Simulation summary

| compound | space group | case | functional | remark | result |
|---|---|---|---|---|---|
| TlBiF6 | Fm-3m, cubic | -2.4% axial strain in the [001] direction | PET-OMat-S (machine-learned potential) | - | strain energy 6.966 meV per atom; uniaxial stress (tension positive) -4.364 GPa |
| Cu2ZnGeTe4 | I-42m | +1% biaxial strain in the (110) plane | r²SCAN | - | strain energy 1.637 meV per atom; mean in-plane normal stress in the tension-positive convention 0.983 GPa |
| Si2N2O | Cmc21, orthorhombic | shear strain of +2.4% between the [100] and [001] directions | PBEsol | - | strain energy 1.214 meV per atom; σ_shear 1.339 GPa |
| Ca2PbCl6 | P-31m | -0.75% biaxial strain in the (0001) plane | r2SCAN+D3(BJ) | - | strain energy 0.662 meV per atom; mean in-plane normal stress in the tension-positive convention -0.391 GPa |
| Ni2YB2 | Fddd, orthorhombic | +1% axial strain in the [001] direction | PET-MAD-S 1.6 (machine-learned potential) | doubtful: it relaxed to a cell whose proportions differ from the given one's by over 8% | strain energy 0.272 meV per atom; uniaxial stress (tension positive) 0.534 GPa |
| Ga2B5N6P | R3m, rhombohedral | +2% (0001) biaxial strain | MACE-MPA-0 (machine-learned potential) | - | strain energy 9.047 meV per atom; mean in-plane normal stress in the tension-positive convention 8.838 GPa |
| SeS | P1, triclinic | +3% (001) biaxial strain | PET-MAD-S 1.6+D3(BJ) (machine-learned potential) | - | strain energy 1.798 meV per atom; mean in-plane normal stress in the tension-positive convention 0.330 GPa |
| Cu3Ag3In2 | R-3m | +3% biaxial strain in the (10-10) plane | PET-OMat-S (machine-learned potential) | - | strain energy 8.923 meV per atom; mean in-plane normal stress in the tension-positive convention 2.868 GPa |
| Al2InScN4 | P3m1, trigonal | -3% axial strain in the [0001] direction | PET-OMat-S (machine-learned potential) | - | strain energy 7.537 meV per atom; uniaxial stress (tension positive) -5.822 GPa |
| Rb2TeSeS4 | P1, triclinic | +2.4% strain along [001], no Poisson relaxation | r²SCAN | - | strain energy 1.187 meV per atom; uniaxial stress (tension positive) 0.471 GPa |
| MgTiFe4 | F-43m | +1% uniaxial strain along [111] | PBEsol | doubtful | strain energy 0.929 meV per atom; uniaxial stress (tension positive) 2.532 GPa |
| AuAg2Pt3Mg6Ba3 | Fmm2, orthorhombic | +3% (010) biaxial strain | r²SCAN | - | strain energy 10.70 meV per atom; mean in-plane normal stress in the tension-positive convention 2.283 GPa |
| WCu2MgN4 | I-42m, tetragonal | +1.5% axial strain in the [100] direction | PET-MAD-S 1.6 (machine-learned potential) | - | strain energy 0.887 meV per atom; uniaxial stress (tension positive) 1.527 GPa |
| Tl2ZnF4 | I4/mmm | -1% biaxial strain in the (001) plane | PET-MAD-S 1.6 (machine-learned potential) | - | strain energy 0.862 meV per atom; mean in-plane normal stress in the tension-positive convention -0.845 GPa |
| HfBa2OS3 | Immm, orthorhombic | +0.5% (001) biaxial strain | vdW-DF-cx | - | strain energy 0.766 meV per atom; mean in-plane normal stress in the tension-positive convention 1.012 GPa |
| Cu4PdSr | P-6m2, hexagonal | (0001) biaxial strain, ε∥ = +1.5%, ε⊥ = 0 | PET-MAD-S 1.6 (machine-learned potential) | - | strain energy 3.766 meV per atom; mean in-plane normal stress in the tension-positive convention 2.396 GPa |
| C4F6 | R-3m | +1% biaxial strain in the (0001) plane | r2SCAN+D3(BJ) | - | strain energy 0.134 meV per atom; mean in-plane normal stress in the tension-positive convention 0.154 GPa |
| delafossite CuYO2 | R-3m, rhombohedral | +1% (0001) biaxial strain | PBEsol | - | strain energy 1.450 meV per atom; mean in-plane normal stress in the tension-positive convention 1.917 GPa |
| In6P4AsSb | P3m1, trigonal | -2% (0001) biaxial strain | r²SCAN | - | strain energy 9.366 meV per atom; mean in-plane normal stress in the tension-positive convention -2.758 GPa |
| Ga2AuAgSe4 | I-4, tetragonal | +2.25% strain along [100], no Poisson relaxation | SG4 | - | strain energy 2.851 meV per atom; uniaxial stress (tension positive) 1.781 GPa |
| GaScY6N8 | P2/m, monoclinic | +1.5% (001) biaxial strain | PBEsol | - | strain energy 6.838 meV per atom; mean in-plane normal stress in the tension-positive convention 5.483 GPa |
| Al4CdAs2P2S | Pm, monoclinic | +0.75% (001) biaxial strain | MACE-MPA-0 (machine-learned potential) | - | strain energy 1.220 meV per atom; mean in-plane normal stress in the tension-positive convention 1.141 GPa |
| PtCo2PdNi4 | Pmmm | +0.5% uniaxial strain along [100] | EAM (force field) | - | strain energy 0.078 meV per atom; uniaxial stress (tension positive) 0.441 GPa |
| MnTiSb | P4/nmm, tetragonal | shear strain of +2.25% between the [001] and [100] directions | SevenNet-l3i5 (machine-learned potential) | - | strain energy 0.274 meV per atom; σ_shear 0.220 GPa |
| Ga5N2P2As | Imm2, orthorhombic | +2% strain along [010], no Poisson relaxation | r²SCAN | - | strain energy 4.302 meV per atom; uniaxial stress (tension positive) 4.076 GPa |
| KTlO | C2/m | -3.6% uniaxial strain along [010], other dimensions held | PET-OMat-S (machine-learned potential) | - | strain energy 5.097 meV per atom; uniaxial stress (tension positive) -1.886 GPa |
| TaAsP | P2/c | +1.6% uniaxial strain along [010] | r²SCAN | - | strain energy 3.080 meV per atom; uniaxial stress (tension positive) 3.675 GPa |
| 87R-SiC | R3m, rhombohedral | +1.5% strain along [1-100], no Poisson relaxation | r²SCAN | - | strain energy 3.714 meV per atom; uniaxial stress (tension positive) 7.604 GPa |
| V3HfO6 | R-3, rhombohedral | (0001) biaxial strain, ε∥ = -2.4%, ε⊥ = 0 | HSE06 | doubtful: two programs disagree under PBEsol | strain energy 16.65 meV per atom |
| L12 Al3Ti | - | (001) biaxial strain, ε∥ = +1.5%, ε⊥ = 0 | MACE-MPA-0 (machine-learned potential) | - | strain energy 5.311 meV per atom; mean in-plane normal stress in the tension-positive convention 3.486 GPa |
| Zr3IrCoNiAl3 | P-6 | +3.6% biaxial strain in the (0001) plane | r²SCAN | doubtful | strain energy 15.69 meV per atom |
| guanajuatite (Bi2Se3) | - | +1.5% axial strain in the [010] direction | PET-OMat-S (machine-learned potential) | - | strain energy 1.070 meV per atom; uniaxial stress (tension positive) 0.729 GPa |